{"compound": "KLiO", "space_group": "I4/mmm", "method": "r2SCAN+rVV10", "area-averaged γ of the equilibrium crystal shape (ECS) [J/m²]": 0.33, "area fraction of the dominant facet family in the Wulff shape [%]": 65, "flatness of the crystal's equilibrium form": 1, "crystal elongation from the Wulff construction": 1.12, "Wulff crystal sphericity": 0.849, "formation energy E_f of 5 nm NPs [eV per atom]": -1.438}
{"compound": "MgZn2(AsO4)2", "space_group": "P21/c", "method": "an optimally tuned hybrid (PBE-based)", "tuned amount of Fock exchange in the short range [%]": 31.2, "spread Ω of the Wannier function used in the optimal tuning [Å²]": 0.91}
{"compound": "Ti2WIn", "space_group": "Fm-3m", "method": "r2SCAN+rVV10", "enthalpy of formation [eV per atom]": -0.12}
{"compound": "Ba15CaSn8O32", "space_group": "Cm", "method": "r2SCANh", "atomic volume [A^3/atom]": 16.2}
{"compound": "Ba2TbSbO6", "space_group": "Fm-3m", "method": "r²SCAN", "remark": "4f moments left out", "magnetic moment per atom [μ_B/atom]": 0.00}
{"compound": "LiAgSiF6", "space_group": "P-31c", "method": "HSE", "computed bandgap [eV]": 5.39}
{"compound": "HgBeTe2", "space_group": "I-42d", "method": "a search for surface states (r2SCAN)", "remark": "may differ on a face or cut of like energy", "computed extent of unoccupied surface states into the band gap [eV]": 0.00, "computed intrusion of filled surface bands into the bulk gap [eV]": 0.00, "computed total extent of surface states into the band gap [eV]": 0.00}
{"compound": "In4SnS8", "space_group": "R3m", "method": "HSE", "computed bandgap [eV]": 1.32, "experimental value": "In4SnS8 (Fd-3m): band gap = 2.0 eV (approximate)"}
{"compound": "OsGe2 (111) surface", "space_group": "C2/m", "method": "r²SCAN", "electron work function [eV]": 4.84}
{"compound": "Hf2CoCuSn2", "space_group": "P3m1", "method": "r²SCAN", "atomic volume [A^3/atom]": 18.2}
{"compound": "BaPtAl6", "space_group": "P4/mmm", "method": "r²SCAN", "bulk modulus B [GPa]": 79}
{"compound": "Ti4TaV", "space_group": "C2/m", "method": "r²SCAN", "elastic shear modulus [GPa]": 37, "Young's modulus [GPa]": 100}
{"compound": "Ni4ScSb3O12", "space_group": "P1", "method": "r2SCAN+U+rVV10", "mass density [g/cc]": 6.39, "decomposition energy ΔEd (compound minus competing phases) [meV atom⁻¹]": 107}
{"compound": "Rb24CaCd7I40", "space_group": "I-4m2", "method": "HSEsol", "computed bandgap [eV]": 3.60}
{"compound": "Sc6Ga2O", "space_group": "Fm-3m", "method": "r²SCAN", "enthalpy of formation [eV per atom]": -1.04}
{"compound": "Ti3VGa2N2 (0001) surface", "space_group": "P3m1", "system": "slab: large", "method": "r²SCAN", "F adsorption energy (r2SCAN) [eV]": -3.02}
{"compound": "Hf3NbCo8", "space_group": "R3m", "method": "r²SCAN", "magnetic moment per atom [μ_B/atom]": 0.77}
{"compound": "SnGeO4 (101) surface", "space_group": "P-421m", "method": "r²SCAN", "E_surf [J/m²]": 1.18}
{"compound": "Bi2Nb3S6", "space_group": "P63/mcm", "method": "r2SCAN+rVV10", "atomic volume [A^3/atom]": 22.5}
{"compound": "Fe3Co7", "space_group": "C2/m", "system": "dilute Mo solute", "method": "r²SCAN", "enthalpy of dissolution per Mo atom [eV]": 1.05, "dissolution energy of molybdenum at saturation [eV]": 1.05, "Mo solute misfit volume ΔV [Å^3]": 4.9}
{"compound": "Sr2WO5", "space_group": "Pnma", "system": "(001) surface, atoms: as cut", "method": "band alignment in G0W0 (on r2SCAN's bands)", "IP (G0W0) [eV]": 4.51, "electron affinity χ at the G_0W_0 level [eV]": -0.41}
{"compound": "LaSb3S6", "space_group": "P21/m", "method": "HSE06+D3", "remark": "relaxed again to a volume 10% smaller than its try's", "B (HSE06) [GPa]": 41, "shear modulus calculated with the HSE06 hybrid functional [GPa]": 23, "Young's modulus calculated with HSE06 [GPa]": 58}
{"compound": "LaNi4Si", "space_group": "Cmmm", "system": "Zn(i) center", "method": "r²SCAN", "remark": "with one Ni atom pushed out of its site, with the framework broken", "interstitial zinc binding energy [eV]": -1.82}
{"compound": "Co13Ga3", "space_group": "Amm2", "method": "r²SCAN", "atomic volume [A^3/atom]": 11.3}
{"compound": "SrSCl", "space_group": "Immm", "method": "r2SCAN+U, at the ground state's structure", "estimated depth of the Ce³⁺ 5d level below the conduction band edge [eV]": 0.52}
{"compound": "Ag2CuGeSe4", "space_group": "I-42m", "method": "r2SCAN+rVV10", "enthalpy of formation [eV per atom]": -0.19}
{"compound": "BiSc6Se3", "space_group": "P21/m", "system": "neutral V(Se) center, under selenium-rich conditions", "method": "r²SCAN", "formation enthalpy [eV]": 3.69}
{"compound": "Ca2BeN2", "space_group": "I4/mmm", "method": "r²SCAN", "mass density [g/cc]": 2.69, "decomposition energy ΔEd (compound minus competing phases) [meV atom⁻¹]": -31, "atomisation energy per atom [eV per atom]": 4.65}
{"compound": "ZrTaNi6 (100) surface", "space_group": "Pmma", "system": "without spin polarization", "method": "r²SCAN", "electron work function [eV]": 4.65}
{"compound": "Ni7B3", "space_group": "P63mc", "method": "r²SCAN", "bulk modulus B [GPa]": 244}
{"compound": "Sr16V12O39", "space_group": "P1", "method": "r²SCAN", "mass density [g/cc]": 5.28, "decomposition energy ΔEd (compound minus competing phases) [meV atom⁻¹]": -2, "atomisation energy per atom [eV per atom]": 5.95}
{"compound": "L10 MnGa (101) surface", "method": "r²SCAN", "electron work function [eV]": 4.54}